Simulation summary

formula; system; method; remark; transition-state destabilization relative to the clean surface, both energies referenced to the gas (positive = less stable) [eV]
reaction Rh(hfac)(CO)2* → Rh(hfac)(CO)* + CO* on Rh(211) precovered with 5.6 CO per nm²; 1.78 nm² cell, hfac: hexafluoroacetylacetonate; optB88-vdW//rev-vdW-DF2; "the same calculation in rev-vdW-DF2 missed its lab check on clean surfaces' barriers; it binds differently on the clean surface"; 1.52
HCOOH* → COOH* + H* on Ir(111) precovered with 7.8 Cl/nm²; 1.03 nm² cell; rev-vdW-DF2; "this method missed its lab check on clean surfaces' barriers; the layer rearranges into a higher form than its reference, and a lower one may exist; the search may have missed a lower arrangement of the layer; it binds differently on the clean surface"; 0.42
the reaction Mo((CH3)3CN)2(N(CH3)2)2* → Mo((CH3)3CN)2(CH3NCH2)(N(CH3)2)* + H* on Mo(110) precovered with 24.0 B per nm²; 1.75 nm² cell; rev-vdW-DF2; "this method missed its lab check on clean surfaces' barriers; the search may have missed a lower arrangement of the layer; the clean surface's cell may differ in width"; 0.83
reaction Ti(CH₃)Cl₃* → TiCl₃* + CH₃* on Si-terminated C54-TiSi₂(111) precovered with 17.6 Ti per nm²; 1.36 nm² cell; rev-vdW-DF2; "this method missed its lab check on clean surfaces' barriers; the clean surface's value is doubtful"; -3.84
the reaction SiH3CH3* → SiH2CH3* + H* on Si-terminated tetragonal WSi2(112) precovered with 16.9 F per nm²; 1.24 nm² cell; r2SCAN+rVV10//rev-vdW-DF2; "the same calculation in rev-vdW-DF2 missed its lab check on clean surfaces' barriers; the layer has a lower arrangement that the search missed; the surface itself rearranges; counts from the reactant's rearranged layer; the top may be too high, as its layer is in a higher form than the reactant's; may include a further rebuilding of the surface; it binds differently on the clean surface"; 1.37
reaction H2* + O* → OH* + H* on Si-terminated Mo3Si(110) precovered with 14.8 O per nm²; 1.35 nm² cell; r2SCAN+rVV10//rev-vdW-DF2; "the same calculation in rev-vdW-DF2 missed its lab check on clean surfaces' barriers; the layer has a lower arrangement that the search missed; the surface itself rearranges"; -0.51
dissociation of adsorbed SiCl₄ into SiCl₃* and Cl* on Si-terminated CoSi₂(111) bearing 1.3 ⁱPr-amd per nm²; 1.49 nm² cell, iPr-amd: N,N'-diisopropylacetamidinate; rev-vdW-DF2; "this method missed its lab check on clean surfaces' barriers; the saddle is mainly another motion than the bond's breaking; the clean surface's cell may differ in width"; -0.14
the reaction SiH3N(CH3)2* → N(CH3)2* + SiH3* on Si-terminated NbSi2(10-12) precovered with 6.5 Br per nm²; 1.53 nm² cell; optB88-vdW//rev-vdW-DF2; "the same calculation in rev-vdW-DF2 missed its lab check on clean surfaces' barriers; the surface itself rearranges; it binds differently on the clean surface"; 2.69
CH₃OH(ads) → CH₂OH(ads) + H(ads) on MeCp-covered Ru(0001) (1.9 MeCp/nm²); 1.59 nm² cell; optB88-vdW//rev-vdW-DF2; "the same calculation in rev-vdW-DF2 missed its lab check on clean surfaces' barriers; the clean surface's cell may differ in width"; 0.12
the reaction Ni(dmap)2* → Ni(CH3N(CH3)CHCH(CH3)O)(dmap)* + H* on Ni/Si-terminated NiSi(111) precovered with 5.2 Cl per nm²; 1.54 nm² cell, dmap: 1-dimethylamino-2-propoxide; r2SCAN+rVV10//rev-vdW-DF2; "the same calculation in rev-vdW-DF2 missed its lab check on clean surfaces' barriers; the layer rearranges into a higher form than its reference, and a lower one may exist; the search may have missed a lower arrangement of the layer; the clean surface was searched harder than the layer"; 1.17